According to hybrid DFT (HSE06), a Rh-for-Co substitution (RhCo) in HfCo4Ag (F-43m) (sublattice concentration 1/16) (remark: doubtful: the cell isn't fully relaxed) has a density of states within about 0.4 eV of the Fermi level of 0.364 states/eV per atom, a spin polarisation near the Fermi level of -4.59 %, a net spin moment of the cell of 26.26 μB and a largest spin moment on one atom of 2.110 μB.
At the HISS level, the (010) face of Hf3Se4 (C2/m) (slab thickness = 8.9 Å) shows a density of states within about 0.2 eV of the Fermi level of 0.384 states/eV per atom.
According to DFT (PBEsol), a neutral O interstitial in BaW4O12 (Im-3m) (34-atom cell) has a density of states within about 0.4 eV of the Fermi level of 0.361 states/eV per atom.
At the sX-LDA level, a freestanding sheet of AsP5 (Cm) (1L nanosheet) (remark: doubtful) shows an ionization potential of 5.43 eV.